crystal, symmetry, method, remark, result
Ni2VO7P, "Cm, no. 8", DFT-HSE06, -, calculated smallest direct gap 3.80 eV
δ-ammonium bromide, -, DFT-HSE06, -, calculated smallest direct gap 5.58 eV; calculated band gap in the presence of spin-orbit coupling 5.41 eV
ScZnRbF6, "Imma, no. 74", DFT-HSE06, -, calculated smallest direct gap 7.01 eV; calculated band gap in the presence of spin-orbit coupling 6.96 eV
MoGdB4, "Pbam, no. 55", DFT-r2SCAN, -, calculated smallest direct gap 0.23 eV
CsLiGd2O4, Cmcm, DFT-HSE06, -, calculated smallest direct gap 4.91 eV
Y2CaO4, "Fd-3m, no. 227", GW (G₀W₀@r2SCAN), -, calculated smallest direct gap 6.57 eV; quasiparticle renormalization factor Z at the VBM 0.77; QP renormalization factor Z_CBM 0.85; calculated band gap in the presence of spin-orbit coupling 6.47 eV; calculated minimum direct band gap with spin-orbit coupling 6.56 eV
RbNaInCl3, P21/m, DFT-HSE06, -, calculated smallest direct gap 4.10 eV; calculated band gap in the presence of spin-orbit coupling 4.04 eV
Mg5CuO6, "C2/m, no. 12", DFT-HSE06, -, calculated smallest direct gap 3.67 eV
C12H6N18ORb2, "C2/c, no. 15", r2SCAN+rVV10, -, calculated smallest direct gap 3.82 eV
C8H4N2, "Pmn2_1, no. 31", DFT-HSE06, -, calculated smallest direct gap 4.41 eV; calculated band gap in the presence of spin-orbit coupling 4.29 eV
CuCr2O4H, P-6m2, DFT-HSE06, -, calculated smallest direct gap 3.75 eV
PaK2RbS4, "P2/m, no. 10", r2SCAN+rVV10, -, calculated smallest direct gap 1.86 eV; calculated band gap in the presence of spin-orbit coupling 1.51 eV
C18H17FO2S, "P-1, no. 2", DFT-HSE06, -, calculated smallest direct gap 4.31 eV; calculated band gap in the presence of spin-orbit coupling 4.31 eV
C30H41KO6Si, "R3m, no. 160", r2SCAN+rVV10, -, calculated smallest direct gap 3.07 eV
VTlI3, "C2/c, no. 15", r2SCAN+U+rVV10, -, calculated smallest direct gap 2.52 eV; calculated band gap in the presence of spin-orbit coupling 2.23 eV
BaAlF5, C2/c, DFT-HSE06, -, calculated smallest direct gap 9.13 eV; calculated band gap in the presence of spin-orbit coupling 9.13 eV
NpRb3S4, "P2/c, no. 13", DFT-HSE06, -, calculated smallest direct gap 1.20 eV
Ni2BiSmO6, "R3, no. 146", DFT-HSE06, 4f levels left out, calculated smallest direct gap 2.19 eV; calculated band gap in the presence of spin-orbit coupling 2.01 eV
SnCr3Na3O8, "R-3m, no. 166", DFT-HSE06, -, calculated smallest direct gap 4.90 eV; calculated band gap in the presence of spin-orbit coupling 4.71 eV
CdCe2N2Se2, "P4_2/nmc, no. 137", DFT-r2SCAN, -, calculated smallest direct gap 1.14 eV
MgVO(AsO4), P212121, DFT-HSE06, -, calculated smallest direct gap 3.11 eV
MgSbS2Cl, "C2/m, no. 12", DFT-HSE06, -, calculated smallest direct gap 2.85 eV; calculated band gap in the presence of spin-orbit coupling 2.70 eV; calculated minimum direct band gap with spin-orbit coupling 2.79 eV
C26H26BrN3O3, "P1, no. 1", DFT-HSE06, -, calculated smallest direct gap 3.18 eV; calculated band gap in the presence of spin-orbit coupling 3.16 eV
Li3V2O10P2, "P-1, no. 2", DFT-HSE06, -, calculated smallest direct gap 2.34 eV